DFT results

When a C dangling bond (backed by three Si, a C adatom over a second-layer C) with added NH2 near the interface of SiO2 on the polar faces of 4H-SiC (a-SiO$_{2}$, 0.4 Å from interface 1 with the Si-terminated (0001) face of 4H-SiC) is calculated with DFT (r2SCAN) (remark: one site in one model; a lower structure may be missing; the passivant also bonds to other atoms; the defect moves or rebonds away from this site; its depth differs with its charge; the same calculation in HSE06 missed its lab check), the thermodynamic charge-state transition energy (+1/0) measured from the valence band top of 4H-SiC is 1.45 eV.